Computed values

Calculations on CoPd5 in #189 with RPA@PBEsol (remark: doubtful: it includes the strain energy of another functional's geometry) yield a formation energy from the elements of -0.04 eV/atom.
With PET-OMat-S (machine-learned potential), we obtain for Ba2SrNiO4 in #15 a bulk modulus B_0 of 73 GPa.
Calculations on SrCdSi in #119 (constrained to the SrAgSi lattice) with rev-vdW-DF2 yield a mean density of states in a window of roughly ±0.2 eV centred on E_F of 0.524 states/eV per atom.
With rSCAN, we obtain for VTa4NbC6 in #156 a cell volume per atom of 10.8 Å³/atom.
Calculations on Mo4CuAl3 in #156 with r²SCAN+SOC yield a mean density of states in a window of roughly ±0.2 eV centred on E_F of 0.714 states/eV per atom.
With HSE06 hybrid DFT, we obtain for platinum ditelluride in #58 a lowest q = 0 optical phonon frequency ν_opt (minus sign if imaginary) of 24.27 1/cm.
Calculations on Ta2Ru2RhCo3 in #12 with PET-OMat-S (machine-learned potential) yield a formation energy from the elements of -0.23 eV/atom.
With rVV10, we obtain for TiSnPtSe6 in #8 a formation energy from the elements of -0.55 eV/atom.
With GGA-PBEsol, we obtain for Ca3Al4Zn2 in P-62m (remark: without LO-TO splitting) a highest optical phonon frequency at Γ of 308 1/cm.
Calculations on Ti3Au2NiInAl2 in #38 (constrained to the Ti3Ir2NiInAl2 lattice) with optPBE-vdW yield a mean density of states in a window of roughly ±0.2 eV centred on E_F of 0.797 states/eV per atom.
With r2SCAN meta-GGA, we obtain for Gd2Ni2Sn in Immm a mean density of states in a window of roughly ±0.2 eV centred on E_F of 0.648 states/eV per atom, a spin polarization around the Fermi energy of 42.44 % and a largest atomic spin magnetic moment of 6.920 Bohr magnetons.
With HSE06 hybrid DFT, we obtain for NaOsF6 in #166 a largest atomic spin magnetic moment of 1.723 Bohr magnetons.